Simulation summary

HgAu2ZnGa (P3m1) was studied in GGA-PBEsol, where its bulk modulus equals 94 GPa.
the Nb-Au compound Nb7Au (P4/mmm, No. 123) was studied in GFN1-xTB (tight binding), where its bulk modulus equals 115 GPa.
Within GGA-PBEsol, CaAg2Se4 (calcium silver selenide) (I41/a, No. 88) is found to have a bulk modulus of 43 GPa.
Mg2Zn2S3Te (P3m1, No. 156) was studied in GGA-PBEsol, where its bulk modulus equals 57 GPa.
Within PET-OMat-S (machine-learned potential), MgRuSn (Pmmm) is found to have a bulk modulus of 91 GPa.
Ca3ZnO4 (calcium zinc oxide) (Pm, No. 6) was studied in GGA-PBEsol, where its bulk modulus equals 93 GPa.
Within LDA, Sn3GeS2Se6 (P3m1, No. 156) is found to have a bulk modulus of 39 GPa.
Zr4CuPdAs6 (I-42m) was studied in PET-OMat-S (machine-learned potential), where its bulk modulus equals 112 GPa.
Within PET-OMat-S (machine-learned potential), Ga2SiS (I-42d, No. 122) is found to have a bulk modulus of 60 GPa.
Within GGA-PBEsol, YBiO4 (yttrium bismuth oxide) (C2/c, No. 15) is found to have a bulk modulus of 136 GPa.
the Sc-Mo-Ga compound Sc2MoGa5 (I4mm, No. 107) was studied in GGA-PBEsol, where its bulk modulus equals 113 GPa.
Within PET-OMAD-S (machine-learned potential), SrSnO3 (strontium tin oxide) (Cmcm, No. 63) is found to have a bulk modulus of 132 GPa.
Ca3SeC3 (P-6m2, No. 187) was studied in GGA-PBEsol, where its bulk modulus equals 64 GPa.
Within PET-MAD-S 1.6 (machine-learned potential), PbTiF6 (Fm-3m) is found to have a bulk modulus of 53 GPa.
Within GGA-PBEsol, Ga2SbS4 (I4/m, No. 87) is found to have a bulk modulus of 24 GPa.
Within PET-MAD-S 1.6 (machine-learned potential), MgCd2Zn2Se5 (magnesium cadmium zinc selenide) (I-4m2, No. 119) is found to have a bulk modulus of 53 GPa.